Computed values

Stillinger-Weber (force field) predicts that Cd2HgS2Se [Cm] has a volume of 25.9 Å³/atom.

PBE gives a (100)-oriented magnesium metasilicate surface [C2/m] (d_slab = 15.6 Å) a calculated smallest direct gap of 3.171 eV. Experimentally, bulk MgSiO3 (enstatite, Pbca) has a band gap of 8.8 eV (300 K, normal-incidence specular reflectance).

revPBE+D3(BJ) predicts that a nanosheet of SrH4O3 [Pmc21] (2-layer stack) has an electron affinity of 1.95 eV.

PET-OMat-S (machine-learned potential) gives LaRh2InSb [I4mm] a volume of 22.5 Å³/atom.

vdW-DF-C09 predicts that a (100)-oriented Ag2NiSn surface [Pmn21] (d_slab = 9.1 Å) (remark: doubtful: it includes the strain energy of another functional's geometry) has a surface energy of 1.24 J/m2.

PBE predicts that a (101)-oriented tetragonal Ba122 surface [I4/mmm] (d_slab = 3.8 Å) (remark: doubtful) has a mean distance to the nearest neighbour of 2.464 Å, a distance between the film's outermost nuclei of 3.097 Å and a shortest distance between two atoms of 2.267 Å.

vdW-DF-cx gives a (100)-oriented PtPdSi2 surface [Pmn21] (d_slab = 7.1 Å) a work function of 4.70 eV.

LDA predicts that Sb2STe2 [R3m] has a calculated smallest direct gap of 0.469 eV.

MACE-MPA-0+D3(BJ) (machine-learned potential) predicts that a sheet of Sn2S3Se [Pmc21] (1 layer) has a formation energy of -0.42 eV/atom.

r2SCAN gives Cs2MgZnF6 [Fm-3m] a lattice constant a of 8.403 Å.

PBEsol gives a nanosheet of Ga2SeS a calculated widest gap near the Fermi level of 2.192 eV and a calculated gap between filled and empty levels of 2.192 eV.

HSEsol predicts that a neutral Cd vacancy (site 4 of 4) in MgCd4ZnSe6 [Cm] (36-atom cell) (remark: doubtful) has a net spin moment of the cell of 2 μB.

r2SCAN predicts that the (010) surface of MgZnO2 [Cmmm] (7.8 Å film) has a surface energy of 3.52 J/m2.

r2SCAN predicts that a (001) slab of S phase (MgCuAl2) (d_slab = 14.2 Å) has a density of states within about 0.2 eV of the Fermi level of 0.324 states/eV per atom.

r2SCAN predicts that a (0001)-oriented hexagonal close-packed lithium metal surface (d_slab = 20.0 Å) has a work function of 3.23 eV. Experimentally, Li (phase not stated) has a work function of 2.9 eV (relatively uncertain value, field emission).

PBE gives CdHg5Se5S [Pm] a volume of 29.9 Å³/atom.

LDA gives a (11-20)-oriented ScZnInO4 surface [R3m] (d_slab = 6.9 Å) an ionization potential of 5.85 eV.

r²SCAN+rVV10 gives WSTe [Pm] a density of states within about 0.4 eV of the Fermi level of 0.257 states/eV per atom.

PBE gives rock-salt niobium monocarbide a density of states within about 0.2 eV of the Fermi level of 0.361 states/eV per atom and a mean Fermi velocity of 8.148 10⁵ m/s.

PET-OMat-S (machine-learned potential) gives neutral antisite aluminum on the nickel sublattice in CoNiAl2 [Pmma] (pure-element reservoirs, 32-atom supercell) a formation energy of 1.52 eV.

PBE predicts that a (0001)-oriented ScZn3 surface [P63/mmc] (d_slab = 8.8 Å) has a mean distance to the nearest neighbour of 2.730 Å, a distance between the film's outermost nuclei of 6.720 Å and a shortest distance between two atoms of 2.660 Å.

PBE predicts that a (001)-oriented TiAl2 surface [Cmcm] (d_slab = 9.4 Å) (remark: doubtful: it includes the strain energy of another functional's geometry) has a surface energy of 1.68 J/m2.

PBE gives a neutral S interstitial in Zn6S4SeTe [P3m1] (36-atom cell, from the pure elements) (remark: doubtful: it includes the strain energy of another functional's geometry) a formation energy of 2.19 eV.

MEAM (force field) predicts that a (10-11)-oriented PdNi surface [R-3m] (d_slab = 9.3 Å) has a surface energy of 1.49 J/m2.